DFT results

At the r2SCAN level, Co5Zn4 (I4/mmm) shows an interband ε2 (3 eV) of 11 and an interband ε2 (5 eV) of 8.9. According to r2SCAN+U, Na2AlVF7 (Imma) has a mean electron mass of 0.60 m_e. According to r2SCAN+rVV10, Ga2CrTe4 (P-3m1) has a bulk modulus of 32 GPa. According to r2SCAN, Al2BiCa8 (Immm) has a net spin moment (with spin-orbit coupling) of 1.28 μB per formula unit. At the r2SCAN level, Tb10Mn13C18 (I-43m) shows a states at the Fermi level of 0.098 per eV per atom. At the r2SCAN+rVV10 level, BK2NaP2 (C2/m) shows an elastic constant (C44) of 11.3 GPa, an elastic constant (C55) of 15.7 GPa, an elastic constant (C66) of 7.1 GPa, an elastic constant (C15) of 0.1 GPa, an elastic constant (C25) of 2.7 GPa and an elastic constant (C35) of -4.3 GPa. According to r2SCAN, Ni16GeP5 (P-1) has an electrons per atom (filled shells, P 3p) of 3.8 and a band centre from the Fermi level (filled shells, P 3p) of -6.03 eV. At the r2SCAN level, CaMgSc2 (P4mm) shows an energy of formation of 0.05 eV/atom. According to r2SCAN, Pd2Sb2ScY (Pm) has a calculated least direct gap of 0.31 eV and a calculated band gap with spin-orbit coupling of 0.23 eV. At the r2SCAN+U level, CuV2O6 (C2/c) shows an electrons per atom (filled shells, Cu 3d) of 9.1, a band centre from the valence band top (filled shells, Cu 3d) of -2.98 eV, an electrons per atom (filled shells, V 3d) of 2.9, a band centre from the valence band top (filled shells, V 3d) of -3.27 eV, an electrons per atom (filled shells, O 2p) of 4.8 and a band centre from the valence band top (filled shells, O 2p) of -2.36 eV. At the r2SCAN level, MgZnGa2 (P4/mmm) shows an interband ε2 (0.5 eV) of 37, an interband ε2 (0.75 eV) of 45, an interband ε2 (1 eV) of 37, an interband ε2 (1.25 eV) of 49, an interband ε2 (1.5 eV) of 40 and an interband ε2 (2 eV) of 24. According to r2SCAN+rVV10, As5Ba8S (I-4) has a states at the Fermi level of 0.79 per eV per atom. At the r2SCAN level, GeVS2 (P63/mmc) shows a calculated band gap of 0.00 eV. At the r2SCAN level, Ge2Rh3Y (P6/mmm) shows a colour CIELAB (L*) of 81, a colour CIELAB (a*) of 4, a colour CIELAB (b*) of 19 and a colour CIELAB (C*) of 20. According to r2SCAN, aluminate sodalite Al6Ca4O12Te has a field gradient Vzz (Ca) of 2.08 ×10²¹ V/m², a field gradient's asymmetry (Ca) of 0.00, a quadrupole coupling size (Ca) of 2.05 MHz, a highest NQR line (Ca) of 0.440 MHz, a field gradient Vzz (Al) of 1.06 ×10²¹ V/m² and a field gradient's asymmetry (Al) of 0.00. According to r2SCAN, ErPt2Si2 (I4/mmm) has a volume of 16.9 Å³/atom. According to r2SCAN, As2O8RbTa (C2/m) has a distance to the next valence band of 0.03 eV. At the r2SCAN+rVV10 level, C16H15ClN2O6 (P-1) shows a distance to the next valence band of 0.09 eV. According to r2SCAN, Au4Sc3Si2 (C2/m) has a states at Fermi level with spin-orbit coupling of 0.38 per eV per atom. According to r2SCAN, VFe4Sn (F-43m) has a mean Bader basin volume (V) of 12.1 Å³, a mean Bader basin volume (Fe) of 12.9 Å³ and a mean Bader basin volume (Sn) of 19.8 Å³. At the r2SCAN level, Au4Ge3La2Sn (P-4m2) shows an interband ε2 (3 eV) of 14 and an interband ε2 (5 eV) of 7.4. At the r2SCAN level, L12 HfRh3 shows a unscreened plasma energy of free electrons of 6.14 eV, a lowest plasmon of 10.38 eV, a plasmonic quality −ε1/ε2 at 633 nm of 0.70, a sunlight absorbed by an opaque piece of 37 %, a daylight through a 10 nm film of 34 % and a mean interband ε2 from 800 to 2500 nm of 42. According to r2SCAN, Ag5F2 (C2/m) has a volume of 15.6 Å³/atom. At the r2SCAN+rVV10 level, C12H8ClNO2S2 (P-1) shows a field gradient Vzz (N) of -2.23 ×10²¹ V/m², a field gradient's asymmetry (N) of 0.42, a quadrupole coupling size (N) of 1.10 MHz, a highest NQR line (N) of 0.943 MHz, a field gradient Vzz (Cl) of 34.3 ×10²¹ V/m² and a field gradient's asymmetry (Cl) of 0.10.